Calculations on the (010) surface of SnIn (C2/m) (10.1 Å film) with GGA-PBEsol yield an electronic DOS in a window of about ±0.2 eV centered on the Fermi energy of 0.537 states/eV per atom.